perovskite cell of 8 CaTiO3 units with 3 of its titanium atoms replaced by hafnium, single stress-free SQS, space group P1, pseudocubic axes a ≤ b ≤ c, single-domain response at 0 K and constant strain by DFT (LDA) (remark: the same calculation in r2SCAN+rVV10 missed its lab check; the cell is polar, so this may be a frozen ferroelectric's response; r2SCAN+rVV10 overestimates undoped CaTiO3's permittivity) → mean static dielectric constant ε_0 75.9, static dielectric tensor component ε_aa 84.2, static dielectric constant along b 95.5, static relative permittivity along the c axis 48.1